Calculated properties

compound	symmetry	system	method	result	lab value
Ca₂FeO₃Cl	#129	-	DFT-r2SCAN	lattice parameter a 3.836 Å; c 13.71 Å; mass per unit volume 3.614 g/cm^3; average nearest-neighbour interatomic distance 2.183 Å; minimum first-shell distance around O 1.883 Å; d_max from O to its first coordination shell 1.946 Å	a = 3.839, c = 13.673 Å
Sr₄In₂C	#141	-	DFT-r2SCAN	lattice parameter a 5.296 Å; c 32.05 Å; mass per unit volume 4.375 g/cm^3; average nearest-neighbour interatomic distance 2.860 Å	-
NiSiP₂	#115	-0.5% biaxial strain in the (001) plane	DFT-r2SCAN	lattice parameter a 3.454 Å; c 5.547 Å; mass per unit volume 3.732 g/cm^3; average nearest-neighbour interatomic distance 2.203 Å; minimum first-shell distance around Ni 2.190 Å; d_max from Ni to its first coordination shell 2.190 Å	-
La₂Cu₃ZnSn₄	#115	+0.75% biaxial strain in the (001) plane	DFT-r2SCAN	lattice parameter a 4.541 Å; c 10.68 Å; mass per unit volume 7.603 g/cm^3; average nearest-neighbour interatomic distance 2.765 Å; minimum first-shell distance around Cu 2.534 Å; d_max from Cu to its first coordination shell 2.680 Å	-